At the PBE0-1/3 level, kesterite CZGS (ε_biax = +1.5% in the (110) plane) shows a calculated smallest direct gap of 3.315 eV. Experiment gives unstrained Cu2ZnGeS4 (kesterite, I-4) a band gap of 1.85 eV (direct).
At the HSE06 hybrid DFT level, Al₃PAsSb (space group P3m1) shows a calculated smallest direct gap of 1.221 eV.
According to SCAN, alpha-germanium monotelluride (+1% axial strain in the [112̄0] direction) has a calculated smallest direct gap of 0.770 eV.
At the r2SCAN meta-GGA level, KNaSn₂Cl₆ (space group R3) shows a calculated smallest direct gap of 3.700 eV.
At the HSE06 hybrid DFT level, delafossite cuprous aluminate (space group R3̄m) shows a calculated smallest direct gap of 3.997 eV.
According to SCAN, LiY₂AuO₂Te₂ (space group P4̄m2) (+2.4% axial strain in the [100] direction) has a calculated smallest direct gap of 1.378 eV.
At the evGW0@r2SCAN level, MgBi4O8 (space group P-1) (+2% biaxial strain in the (001) plane) shows a calculated smallest direct gap of 2.357 eV.
According to GLLB-SC, CdSiP2 (space group Pna21) has a calculated smallest direct gap of 2.718 eV. Measurements on CdSiP2 (I-42d) find a smallest direct gap of 2.71 eV (300 K, reflectance spectra).
At the DD-PBE0 level, SnGeO₄ (space group Cmmm) shows a calculated smallest direct gap of 3.305 eV.
At the r2SCAN meta-GGA level, SrMgBeN₂ (space group I4mm) shows a calculated smallest direct gap of 0.749 eV.
At the B1WC level, Pb6S5Te (space group C2/m) shows a calculated smallest direct gap of 0.886 eV.
At the mBJ level, Rb2InLaI6 (space group R3) (at 1 GPa) shows a calculated smallest direct gap of 1.775 eV.
At the HSE06 hybrid DFT level, Ga₄AlP₃As₂ (space group R3m) (lattice parameters set to In₄AlP₃As₂ values) shows a calculated smallest direct gap of 0.673 eV.
According to mBJ, Ba₂AgSb (space group Fm3̄m) (lattice parameters set to Ca₂AgSb values) has a calculated smallest direct gap of 0.427 eV.
At the HSE06 hybrid DFT level, In₂Ga₂P₃As (space group Cmm2) (lattice parameters set to In₂Ga₂P₃Sb values) shows a calculated smallest direct gap of 1.072 eV.
According to DD-r2SCANH, Sr₄B₂O₆BrCl (space group P3m1) has a calculated smallest direct gap of 6.410 eV.
According to r2SCAN0, Ga₃BP₄ (space group R3m) has a calculated smallest direct gap of 2.457 eV.
According to HSE06 hybrid DFT, ZnCd₂S₂Se (space group P1) has a calculated smallest direct gap of 1.596 eV.
At the HSE06 hybrid DFT level, YNbS₄ (space group P2/c) (lattice parameters set to LaNbS₄ values) shows a calculated smallest direct gap of 1.797 eV.
According to DD-RSH-CAM, AlB₂N₃ (space group P6₃mc) (ε_biax = -1.5% in the (0001) plane, all other strains zero) has a calculated smallest direct gap of 7.346 eV.
At the optB88-vdW level, CuZn2GaTe4 (space group I-42m) shows a calculated smallest direct gap of 0.472 eV.
At the vdW-DF3-opt1 level, Sr₃ZnN₂O (space group P4/mmm) shows a calculated smallest direct gap of 1.067 eV.
According to HSE06 hybrid DFT, MgCdO₂ (space group R3m) has a calculated smallest direct gap of 2.172 eV.
According to DSH, Mg3BN3 (space group P63/m) has a calculated smallest direct gap of 4.271 eV.